At the CCSD(T) with measured sublimation enthalpies and rev-vdW-DF2's formation energy of the solid level, the reaction TiF4(g) + 7/2 SiCl4(g) + 15/2 H2(g) → TiSi2(s) + SiHF3(g) + 1/2 SiF2(g) + 14 HCl(g) shows a reaction enthalpy at 298 K of 9.13 eV.
According to ωB97M(2) with measured sublimation enthalpies, the reaction Pt(CH3)3Cp(g) + 2 HCHO(g) → Pt(s) + 4 C2H2(g) + 2 CO(g) + 5 H2(g) (remark: the same calculation in ωB97M-V missed its lab check) has a reaction enthalpy at 298 K of 7.57 eV.